Relaxed structures from a DFT study of the aqueous cleavage of the Si-N bond of Si(NH2)2F-NHSiH3 (a cluster model of silicon nitride) by HF2⁻ with NH4⁺; 3 further explicit waters, its parts already together

They can include metastable forms and fragments. Learned potentials proposed many of the starting structures.

The reactants' complex (3 F, 19 H, 4 N, 3 O and 2 Si atoms, singlet), relaxed in B3LYP-D4 in a continuum of water:
31
pbc="F F F"
N -2.297 1.984 1.115
Si -1.931 0.364 0.886
N -0.649 -0.295 1.974
F -3.213 -0.462 1.422
N -1.447 0.003 -0.679
Si -2.062 0.644 -2.178
F 0.639 -1.869 -1.137
F 1.584 0.998 1.573
N 2.7 -1.077 0.362
O 1.495 0.216 -2.629
O 1.291 2.262 -0.692
O -0.276 -2.947 1.048
H -1.719 2.724 0.724
H -2.889 2.315 1.874
H -0.908 -0.236 2.966
H -0.457 -1.306 1.765
H -0.692 -0.698 -0.798
H -1.375 1.89 -2.598
H -1.884 -0.381 -3.232
H -3.503 0.952 -2.013
H 0.273 0.238 1.853
H 3.501 -0.808 -0.216
H 2.999 -1.799 1.025
H 1.925 -1.448 -0.251
H 2.334 -0.233 0.886
H 1.43 0.94 -1.967
H 1.175 -0.581 -2.149
H 2.018 2.899 -0.76
H 1.415 1.82 0.192
H 0.429 -3.469 1.458
H 0.093 -2.641 0.175

The products' complex (3 F, 19 H, 4 N, 3 O and 2 Si atoms, singlet), relaxed in B3LYP-D4 in a continuum of water:
31
pbc="F F F"
N -2.157 2.615 -0.585
Si -0.464 1.608 -0.429
N -1.291 0.205 -1.51
F -0.022 2.345 -1.895
N 2.592 0.917 1.971
Si 1.922 -0.016 3.279
F -1.205 0.922 0.964
F 0.141 2.895 0.48
N -0.115 -3.005 -2.733
O 0.938 0.641 -0.325
O 0.912 -2.107 -0.3
O -1.231 -1.838 1.437
H -2.993 2.055 -0.392
H -2.165 3.382 0.094
H -2.093 0.5 -2.075
H -1.605 -0.588 -0.94
H 0.553 -2.415 -1.18
H 1.838 -1.425 2.83
H 0.571 0.517 3.573
H 2.718 0.023 4.538
H -2.282 3.041 -1.508
H 0.12 -2.389 -3.516
H 0.228 -3.935 -2.984
H -1.136 -3.068 -2.711
H 2.647 1.927 2.122
H 1.487 0.79 0.484
H 3.497 0.601 1.616
H 0.955 -1.122 -0.365
H -0.601 -0.167 -2.168
H -0.475 -2.043 0.836
H -1.285 -0.865 1.392

An intermediate (3 F, 19 H, 4 N, 3 O and 2 Si atoms, singlet), relaxed in B3LYP-D4 in a continuum of water:
31
pbc="F F F"
N -1.099 -0.062 -1.627
Si -0.864 0.982 -0.268
N 0.548 0.604 0.903
F 0.293 1.914 -1.166
N -1.742 2.396 0.161
Si -1.423 4.03 -0.305
F -1.843 -0.048 0.718
F 2.379 -1.251 0.093
N -0.881 -2.756 1.012
O 0.527 -2.402 -1.409
O 1.61 -2.403 2.316
O 2.776 0.611 -1.808
H -1.962 -0.602 -1.659
H 1.297 -2.052 -0.893
H 1.115 1.442 1.071
H 1.219 -0.125 0.55
H 2 -2.013 1.488
H -2.483 4.873 0.308
H -0.107 4.524 0.175
H -1.466 4.236 -1.776
H -0.879 0.31 -2.549
H -2.556 2.254 0.757
H -0.479 -2.811 0.046
H -0.069 -2.705 1.667
H -1.436 -1.888 1.077
H -0.006 -1.585 -1.583
H -1.467 -3.57 1.219
H 0.219 0.276 1.817
H 2.121 -3.208 2.49
H 2.699 -0.099 -1.128
H 1.958 1.128 -1.697

An intermediate (3 F, 19 H, 4 N, 3 O and 2 Si atoms, singlet), relaxed in B3LYP-D4 in a continuum of water:
31
pbc="F F F"
N 0.98 -1.116 -0.418
Si 1.004 0.048 1.141
N 1.242 1.084 2.806
F 1.635 -1.292 2.027
N 0.396 1.482 0.227
Si 1.39 2.799 -0.274
F 2.618 0.467 0.717
F -1.441 -1.57 -2.014
N -2.789 -0.487 -0.038
O -0.614 -0.386 1.624
O -0.339 -3.901 -2.383
O -0.73 0.959 -2.45
H 1.592 -0.751 -1.153
H 1.331 -2.05 -0.189
H 1.285 0.476 3.629
H 0.472 1.74 2.958
H -0.638 -1.162 2.199
H 2.237 3.396 0.799
H 0.499 3.884 -0.77
H 2.298 2.419 -1.386
H 2.106 1.634 2.801
H -0.543 1.768 0.508
H -3.562 -1.034 0.351
H -2.37 -0.972 -0.883
H -3.136 0.439 -0.304
H 0.053 -1.246 -0.854
H -2.013 -0.391 0.67
H -0.817 -4.34 -3.101
H -0.791 -3.02 -2.274
H -0.343 1.113 -1.557
H -1.009 0.013 -2.41

An intermediate (3 F, 19 H, 4 N, 3 O and 2 Si atoms, singlet), relaxed in B3LYP-D4 in a continuum of water:
31
pbc="F F F"
N -0.576 -1.22 -2.163
Si 0.269 0.23 -1.376
N -0.578 0.936 0.08
F -0.647 1.224 -2.392
N 1.774 0.812 -1.921
Si 3.363 0.316 -1.426
F 1.019 -0.888 -0.313
F -2.409 -0.686 1.305
N 1.311 1.389 2.131
O -3.084 -1.608 -1.015
O -0.354 -2.315 1.746
O -2.284 1 3.332
H -0.713 -1.083 -3.171
H -0.066 -2.1 -2.034
H -1.291 0.292 0.507
H -1.069 1.809 -0.135
H -2.913 -1.249 -0.099
H 3.607 0.548 0.019
H 4.326 1.135 -2.205
H 3.626 -1.117 -1.71
H 0.121 1.137 0.867
H 1.739 1.541 -2.632
H 2.236 1.532 1.719
H 1.382 0.558 2.722
H 1.141 2.181 2.756
H -1.544 -1.372 -1.76
H -3.758 -1.027 -1.397
H 0.262 -1.95 1.087
H -1.156 -1.748 1.635
H -2.344 0.359 2.578
H -1.389 1.364 3.266

An intermediate (3 F, 19 H, 4 N, 3 O and 2 Si atoms, singlet), relaxed in B3LYP-D4 in a continuum of water:
31
pbc="F F F"
N 0.773 -1.129 -1.958
Si 0.354 0.326 -0.723
N -0.244 1.637 0.581
F -0.531 1.098 -1.939
N 1.855 1.193 -1.119
Si 3.384 1.052 -0.365
F 1.135 -0.539 0.519
F -1.555 -1.828 1.797
N -3.485 0.394 -0.934
O -1.174 -0.599 -0.332
O 0.723 -3.137 1.584
O -0.972 0.325 3.139
H 1.669 -1.568 -1.729
H 0.068 -1.872 -1.966
H -0.463 1.219 1.504
H -1.091 2.122 0.269
H -1.289 -1.109 0.55
H 3.377 1.41 1.083
H 4.332 1.977 -1.045
H 3.966 -0.319 -0.443
H 0.466 2.357 0.733
H 1.793 1.864 -1.881
H -3.695 0.307 -1.932
H -3.536 1.39 -0.706
H -4.245 -0.067 -0.428
H 0.856 -0.782 -2.918
H -2.116 -0.18 -0.595
H 1.199 -2.403 1.161
H -0.174 -2.739 1.721
H -0.19 0.14 3.679
H -1.19 -0.54 2.694

An intermediate (3 F, 19 H, 4 N, 3 O and 2 Si atoms, singlet), relaxed in B3LYP-D4 in a continuum of water:
31
pbc="F F F"
N 1.756 -1.059 -0.423
Si -0.021 -0.65 -1.037
N -1.826 -0.373 -1.73
F -0.249 -2.324 -1.32
N -0.755 -0.98 0.744
Si -1.577 -2.54 1.091
F 0.566 -0.464 -2.611
F 1.437 -0.917 2.278
N 1.234 2.784 -2.372
O 0.121 0.987 -0.616
O 0.994 1.264 3.547
O -0.676 2.393 1.583
H 2.072 -1.985 -0.723
H 1.834 -1.02 0.618
H -2.482 0.029 -1.054
H -2.257 -1.23 -2.092
H 1.183 0.39 3.089
H -0.567 -3.613 1.104
H -2.182 -2.404 2.437
H -2.642 -2.768 0.095
H 2.425 -0.381 -0.798
H 2.193 2.535 -2.626
H 1.27 3.734 -1.995
H 0.534 1.605 -1.291
H 0.048 -0.899 1.427
H -0.118 2.029 2.306
H -1.364 -0.192 0.994
H 0.52 1.029 4.358
H -1.789 0.288 -2.512
H -0.39 1.893 0.78
H 0.708 2.837 -3.248

An intermediate (3 F, 19 H, 4 N, 3 O and 2 Si atoms, singlet), relaxed in B3LYP-D4 in a continuum of water:
31
pbc="F F F"
N 0.47 -0.449 -1.215
Si 0.002 -0.969 0.586
N -0.66 -1.615 2.306
F -1.438 -1.612 -0.089
N 1.504 -0.296 1.322
Si 2.939 -1.201 1.632
F 0.77 -2.467 0.309
F -0.83 0.501 0.864
N -3.263 0.142 -1.773
O -1.187 1.707 -2.512
O 2.371 2.098 -0.154
O -0.317 2.989 -0.252
H 1.462 -0.219 -1.303
H 0.291 -1.221 -1.864
H -0.161 -2.455 2.612
H -1.655 -1.858 2.272
H 1.32 0.424 2.021
H 3.904 -0.309 2.334
H 2.761 -2.405 2.495
H 3.572 -1.656 0.368
H -0.548 -0.919 3.049
H -3.752 -0.387 -2.498
H -1.195 1.896 -3.461
H -3.982 0.611 -1.217
H -2.8 -0.537 -1.16
H -0.055 0.36 -1.584
H -2.021 1.162 -2.314
H 1.49 2.52 -0.256
H 2.155 1.258 0.313
H -0.526 2.218 0.309
H -0.621 2.688 -1.139

An intermediate (3 F, 19 H, 4 N, 3 O and 2 Si atoms, singlet), relaxed in B3LYP-D4 in a continuum of water:
31
pbc="F F F"
N -2.348 0.76 -0.591
Si -1.28 0.987 0.842
N -0.065 1.173 2.37
F -2.528 1.294 1.954
N 0.344 0.66 -0.265
Si 0.927 2.001 -1.308
F -1.046 2.65 0.544
F -1.283 -0.688 1.201
N 2.132 -2.651 0.121
O 2.316 -0.409 1.634
O -0.931 -2.656 -0.771
O -1.296 -0.618 -2.665
H -3.144 0.161 -0.366
H -2.745 1.644 -0.914
H 0.139 -0.155 -0.852
H 0.188 2.152 2.534
H 1.127 0.337 0.334
H 1.549 3.02 -0.442
H -0.188 2.535 -2.109
H 1.953 1.425 -2.21
H -0.529 0.845 3.221
H 0.815 0.639 2.286
H 2.324 -3.532 0.603
H 2.754 -2.623 -0.69
H 1.173 -2.71 -0.241
H 2.302 -1.268 1.091
H 3.201 -0.033 1.512
H -1.051 -2.051 -1.538
H -1.092 -2.071 -0.007
H -1.974 -0.761 -3.34
H -1.743 -0.056 -1.939
